DFT results

GGA-PBE run on orthorhombic KCuMn3S4 (Ima2, no. 46) finished: largest atomic moment = 3.61 μB, magnetisation = 0.00 T, lead of parallel spins over the best other order = -606 meV per magnetic atom
r²SCAN run on trigonal CaMgZnN2 (P3m1, no. 156) finished: density = 4.16 g/cm³, energy above competing phases = -8 meV/atom, cohesive energy = 3.76 eV/atom
r2SCANh run on tetragonal CsLuO2 (I-42d, no. 122) finished: computed least direct gap = 4.39 eV, density = 6.25 g/cm³, energy above competing phases = 23 meV/atom; vs experiment: CsLuO2 (phase not stated): density 7.8 g/cm³
HSE run on ZnBePN3 (Cc) finished: computed least direct gap = 6.36 eV
r²SCAN run on cubic LiNiIn2 (Fm-3m, no. 225) finished: density = 7.64 g/cm³, energy above competing phases = 27 meV/atom, cohesive energy = 3.03 eV/atom, states at Fermi level = 0.25 per eV per atom
r2SCAN+U run on triclinic Li5V3Te7O30 (P1, no. 1) finished: density = 5.41 g/cm³, energy above competing phases = 59 meV/atom
HSE run on trigonal ZnAl3ZrN5 (P3m1, no. 156) finished: computed least direct gap = 1.26 eV
r2SCAN+D4 run on triclinic CuGa6Sb7Te8Cl24 (P-1, no. 2) finished: density = 3.79 g/cm³, energy above competing phases = -7 meV/atom
r²SCAN run on cubic Rb2LiIrF6 (Fm-3m, no. 225) finished: volume = 14.0 Å³ per atom
GGA-PBE run on PrIrGe (Pnma) (remark: 4f levels left out) finished: computed band gap = 0.00 eV
r²SCAN run on cubic GdAu2Al (Fm-3m, no. 225) finished: magnetic moment = 0.00 μB per atom
r²SCAN run on Ra2BaAsAt3 (Pmmm) finished: formation energy = -1.63 eV per atom
GGA-PBE run on tetragonal ErCo2B2 (I4/mmm, no. 139) finished: bulk modulus = 146 GPa
GGA-PBE run on hexagonal chromium nitride (P63/mmc, no. 194) finished: shear modulus = 237 GPa, Young's modulus = 581 GPa; vs experiment: CrN (Fm-3m): Young's modulus 400 GPa (298 K)
r2SCAN+rVV10 run on monoclinic AgFeCl5 (C2/m, no. 12) finished: density = 2.76 g/cm³, energy above competing phases = 42 meV/atom, cohesive energy = 2.95 eV/atom
GGA-PBE run on rhombohedral Lu2Hf2BS3 (R-3m, no. 166), no spin finished: shear modulus = 72 GPa, Young's modulus = 179 GPa